First-principles data

| crystal | space group | case | functional | remark | result |
|---|---|---|---|---|---|
| Dy-doped orthorhombic Pbcn HfO₂ with 6.25% of cation sites doped and charge-compensating O vacancies on 1.56% of O sites | - | fully relaxed Hf₃₀Dy₂O₆₃ supercell, one special quasi-random structure | HSE06 on r2SCAN+rVV10 geometries | not checked against measurements; 4f levels left out | calculated band gap (counting any defect levels) 5.00 eV |
| Ir | Fm-3m | C-N pair (interstitial C and interstitial N), 108-site supercell | r²SCAN | not checked against measurements; may not be converged with the cell's size; only an order of magnitude, with no vibrational entropy | log10 of the equilibrium pairing constant (the pairs' concentration over the product of the lone atoms', all per host atom, in dilute solution at 100 °C) 1.8; log10 of the equilibrium pairing constant (the pairs' concentration over the product of the lone atoms', all per host atom, in dilute solution at 400 °C) 1.5 |
| bare Mo(110) | - | one impact of a neutral 25 eV H atom, incident along the normal, aimed at a point 0.1 Å from the highest Mo atom, on a line that passes 0.10 Å from Mo at the top and 1.47 Å from Mo 2.1 Å below the top, slab at 0 K, depths below the host's highest atom, negative above it | r2SCAN molecular dynamics | one trajectory, not a mean; leaves out the loss to the electrons, which may be larger | kinetic energy of the projectile (at 0.1 fs) 25.64 eV; kinetic energy of the projectile (at 1 fs) 26.81 eV; kinetic energy of the projectile (at 1.9 fs) 27.00 eV; kinetic energy of the projectile (at 2.8 fs) 13.82 eV; kinetic energy of the projectile (at 3.4 fs) 0.41 eV; kinetic energy of the projectile (at 4.3 fs) 23.05 eV |
| a stack of MoSe2, MoSe2 and WSe2 (bottom to top) in AbA BaB CbC stacking | - | sites lettered from the bottom, anions in capitals, strained to a common lattice | r2SCAN+rVV10 | not checked against measurements | share of the conduction band minimum on layer 2 from the bottom 52 %; share of the conduction band minimum on layer 3 from the bottom 8 % |
| Si-terminated IrSi(011) slab (axes b < a < c) carrying adsorbed CH₂N | - | - | r2SCAN+rVV10//rev-vdW-DF2 | the same calculation in rev-vdW-DF2 missed its lab check | formation energy (against CH4(g), NH3(g) and H2(g)) 1.67 eV |
| gas-phase reaction SnF2Cl2 → SnF2Cl + Cl | - | - | a collision-limit estimate on ωB97M-V//PBE0-D3(BJ) | not checked against measurements | log10 of an upper bound on the high-pressure rate constant in s⁻¹ (200 °C) -21.3; log10 of an upper bound on the high-pressure rate constant in s⁻¹ (300 °C) -14.6; log10 of an upper bound on the high-pressure rate constant in s⁻¹ (400 °C) -9.9 |
| SF₆* on m-HfO₂(001) fluorinated with 7.6 bridging F per nm² | - | coverage 0.95 × 10¹⁴ cm⁻², molecular state | rev-vdW-DF2//r2SCAN+rVV10 | not checked against measurements; one of several forms of this termination; the surface is metastable, as it has a lower form | adsorption energy (negative if bound) -0.25 eV |
| amorphous SiO2 with 4.1 OH per nm² | - | etch step (*O)2SiF2 + HCl(g) → (*O)SiClF2 + *OH (HCl breaking the Si-O back bond), at a site where one Si atom starts bonded to F at 1.58, F at 1.58, O at 1.59, O at 1.61 Å, 1.45 nm² cell | r2SCAN+rVV10 | one patch of a glass that a learned potential made; one site of one small amorphous model; the reference surface relaxed to a lower form; the surface is metastable, as it has a lower form | length of the new Si-Cl bond in the product 2.02 Å; length of the new O-H bond in the product 0.96 Å |
| Zn at the [11̄0]-tilt Σ11 (113) symmetric grain boundary in fcc Cu | - | segregant areal density 1.18 nm^-2 | r²SCAN | this method missed its lab check | segregation energy from its most stable site in bulk Cu (negative if bound) (most stable site) -0.08 eV |
| PF adsorbed on Mo/N-terminated β-Mo2N(001) | - | - | rev-vdW-DF2 | some starts fell apart, so it may be short-lived | shortest bond from adsorbate P to surface Mo 2.48 Å; F-P bond length within the adsorbate 1.64 Å |
| YCoSi₂ | Cmcm, No. 63 | relaxed using the r2SCAN functional, c the shortest axis and b the longest | r2SCAN+SOC + Boltzmann transport with a constant mean free path | not checked against measurements | transverse orbital magnetoresistance Δρ/ρ (averaged over three axes, with field times mean free path at 100 T nm) 1.1 %; transverse orbital magnetoresistance Δρ/ρ (averaged over three axes, with field times mean free path at 1000 T nm) 36 %; longitudinal orbital magnetoresistance Δρ/ρ (averaged over three axes, with field times mean free path at 100 T nm) 0.51 %; longitudinal orbital magnetoresistance Δρ/ρ (averaged over three axes, with field times mean free path at 1000 T nm) 14 % |
| InGaZnO₄ (amorphous, low density, 4.75 g/cm³) | - | Ga atom (bonded to 4 O; 3.81 Å from the defect) at interstitial H (charge -1; as H on metal; nearest metals Ga at 1.6 Å, In at 2.9 Å, Zn at 2.9 Å, In at 3.1 Å and Zn at 3.1 Å) | r²SCAN | not checked against measurements; a learned potential made the glass; the structure isn't a minimum in HSE06; usually not the lowest form at this charge; includes a lasting rearrangement of the glass; without the cell's charged background, about 0.2 eV higher per unit of positive charge; with the core hole its sign may differ | initial-state Ga 1s binding-energy shift (relative to its element's mean in the defect-free film) -0.22 eV; initial-state Ga 1s binding-energy shift (relative to the same atom without the defect) -0.22 eV |
| ZrO₂ with the monoclinic P21/c structure, Ga acceptors on 6.25% of the cation sublattice, O-site vacancies (1.56%) providing charge compensation | - | fully relaxed Zr₃₀Ga₂O₆₃ supercell, one special quasi-random structure | r2SCAN+rVV10 | - | mean Bader charge of Ga 2.00 e; mean Bader charge of Zr 2.68 e; mean Bader charge of O -1.34 e |
| wurtzite GaN doped with 8.33% Gd on the cation sites | - | (0001) epitaxial film, -2% biaxial strain, alloy modeled by one Ga₄₄Gd₄N₄₈ SQS | r2SCAN+rVV10 | - | mean Bader charge of Ga 1.66 e; mean Bader charge of Gd 1.89 e; mean Bader charge of N -1.68 e |
| β-Ga₂O₃(010) slab with a fluorinated surface holding 11.6 F per nm² | - | reaction Ga(C2H5)* + 2 F* → Ga vacancy + GaF2(C2H5)(g) at a top Ga atom (originally bonded to 3 F and 2 O), 1.37 nm² slab cell | HSE06-D3(BJ)//r2SCAN+rVV10 | not checked against measurements; the surface is metastable, as it has a lower form | desorption energy of the etch product 4.17 eV |
| amorphous phase of In-Ga-Zn-O with 1:1:4 cation stoichiometry | - | 12 In atoms, defect-free, melt-quenched sample 4 | r²SCAN | not checked against measurements; a learned potential made the glass | mean initial-state In 1s binding-energy shift (of the 5 bonded to 5 O, relative to the mean of all) -0.07 eV; mean initial-state In 1s binding-energy shift (of the 7 bonded to 6 O, relative to the mean of all) 0.05 eV |